According to r2SCAN on HSE06 geometries, a complex of a Hf-for-Zr substitution and a Ti-for-Zr substitution in monoclinic ZrO2 (P21/c) (charge -1, spin 1/2, about C1 symmetry, nucleus: O with 2 Zr at 2.01 to 2.12 Å and 1 Ti at 2.05 Å, 2.05 Å from the atom with the most spin) (remark: in a test radical the isotropic part was over 25% off the all-electron value) has a ¹⁷O isotropic hyperfine coupling constant of 2.51 MHz and an A_dip(¹⁷O) (A∥ = A_iso + 2A_dip) of -1.56 MHz.